Computed values

[r2SCAN+rVV10] Ir(111) slab with a p(2×2) array of O adatoms in threefold fcc positions (¼ monolayer), Cl atom (in Cl2Si; bonded to Si) of reacted SiHCl3 (split into Cl2Si (on Ir and O), H (on O) and Cl (on Ir)), adsorbed at a surface density of 0.98 × 10¹⁴ per cm² (remark: other products may be lower): bond distance R(Cl–Si) = 2.04 Å, z coordinate relative to the highest non-hydrogen atom of the slab without adsorbate = 2.6 Å
[r2SCAN+rVV10] Si(100)-(2×1), with one OH and one H on each dimer, and every OH on the same side of the row, Cl atom (bonded to Si of the surface) of reacted SiHCl3 (split into Cl2H2OSi (with OH from the slab, with no bond to the surface) and Cl (on Si)), coverage 0.85 per nm² (remark: other products may be lower): Cl(adsorbate)-Si(surface) bond distance = 2.10 Å, z coordinate relative to the highest non-hydrogen atom of the slab without adsorbate = 0.4 Å
[r2SCAN+rVV10] amorphous SiO₂ surface at a coverage of 4.1 OH per nm², Cl atom (in C3H7Cl2Si; bonded to Si; one of 2 alike) of the adsorbed product of the step O-H* + Si(nPr)Cl3 → O-Si(nPr)Cl2* + HCl, adsorbed at a surface density of 0.69 × 10¹⁴ per cm² (remark: one small patch, and a learned potential made the glass; the surface is metastable, as it has a lower form; the product may have lower forms): bond distance R(Cl–Si) = 2.04 Å, z coordinate relative to the highest non-hydrogen atom of the slab without adsorbate = 2.0 Å
[r2SCAN+rVV10] bare NiAl(110), Cl atom (in Cl3Si; bonded to Si, and to Al of the surface) of reacted SiCl4 (split into Cl3Si (on Al and Ni) and Cl (on Al and Ni)), coverage 1.08 per nm² (remark: other products may be lower): bond distance R(Cl–Si) = 2.17 Å, Cl(adsorbate)-Al(surface) bond distance = 2.61 Å, z coordinate relative to the highest non-hydrogen atom of the slab without adsorbate = 2.7 Å
[r2SCAN+rVV10] NiSi(010) (clean surface, Pnma indexing, b = shortest axis), Cl atom (bonded to Si, and to Ni of the surface; one of 2 alike) of intact adsorbed SiHCl3, adsorbed at a surface density of 0.89 × 10¹⁴ per cm² (remark: the thin slab distorts; the surface is metastable, as it has a lower form; at best metastable, as a reacted form is lower): bond distance R(Cl–Si) = 2.30 Å, Cl(adsorbate)-Ni(surface) bond distance = 2.33 Å, z coordinate relative to the highest non-hydrogen atom of the slab without adsorbate = 2.2 Å
[r2SCAN+rVV10] bare C54-TiSi2(001), Cl atom (in Cl3Si; bonded to Si) of reacted SiCl4 (split into Cl3Si (on Si and Ti) and Cl (on Ti)), coverage 0.64 per nm² (remark: the thin slab distorts; the surface is metastable, as it has a lower form; other products may be lower): bond distance R(Cl–Si) = 2.05 Å, z coordinate relative to the highest non-hydrogen atom of the slab without adsorbate = 3.8 Å
[r2SCAN+rVV10] adsorbate-free (100) surface of Si₀.₅Ge₀.₅ with p(2×2)-ordered tilted dimers, Cl atom (bonded to Si of the surface) of reacted SiHCl3 (split into Cl2HSi (on Ge) and Cl (on Si)), adsorbed at a surface density of 0.82 × 10¹⁴ per cm² (remark: one random arrangement of the alloy; other products may be lower): Cl(adsorbate)-Si(surface) bond distance = 2.08 Å, z coordinate relative to the highest non-hydrogen atom of the slab without adsorbate = 1.5 Å
[r2SCAN+rVV10] clean AlN(101̄0), Cl atom (bonded to Si, and to Al of the surface; one of 2 alike) of intact adsorbed SiH2Cl2, adsorbed at a surface density of 1.08 × 10¹⁴ per cm² (remark: at best metastable, as a reacted form is lower): bond distance R(Cl–Si) = 2.08 Å, Cl(adsorbate)-Al(surface) bond distance = 2.60 Å, z coordinate relative to the highest non-hydrogen atom of the slab without adsorbate = 2.4 Å
[r2SCAN+rVV10] clean α-Al₂O₃(0001), Cl atom (bonded to Si, and to Al of the surface) of intact adsorbed SiCl4, adsorbed at a surface density of 0.73 × 10¹⁴ per cm² (remark: at best metastable, as a reacted form is lower): bond distance R(Cl–Si) = 2.09 Å, Cl(adsorbate)-Al(surface) bond distance = 2.48 Å, z coordinate relative to the highest non-hydrogen atom of the slab without adsorbate = 2.7 Å
[r2SCAN+rVV10] bare monoclinic HfO2(-111), Cl atom (in Cl4Si2; bonded to Si, and to Hf of the surface; one of 2 alike) of reacted Si2Cl6 (split into Cl4Si2 (on Hf and O) and 2 × Cl (on Hf)), coverage 0.76 per nm² (remark: other products may be lower): bond distance R(Cl–Si) = 2.05 Å, Cl(adsorbate)-Hf(surface) bond distance = 3.11 Å, z coordinate relative to the highest non-hydrogen atom of the slab without adsorbate = 1.9 Å
[r2SCAN+rVV10] bare Cu(111), Cl atom (in Cl5Si2; bonded to Si, and to Cu of the surface) of reacted Si2Cl6 (split into Cl5Si2 (on Cu) and Cl (on Cu)), coverage 1.14 per nm² (remark: other products may be lower): bond distance R(Cl–Si) = 2.08 Å, Cl(adsorbate)-Cu(surface) bond distance = 2.66 Å, z coordinate relative to the highest non-hydrogen atom of the slab without adsorbate = 2.7 Å
[r2SCAN+rVV10] pristine Rh(111), Cl atom (bonded to Si, and to Rh of the surface; one of 4 alike) of intact adsorbed Si2Cl6, adsorbed at a surface density of 1.01 × 10¹⁴ per cm² (remark: at best metastable, as a reacted form is lower): bond distance R(Cl–Si) = 2.07 Å, Cl(adsorbate)-Rh(surface) bond distance = 2.50 Å, z coordinate relative to the highest non-hydrogen atom of the slab without adsorbate = 2.5 Å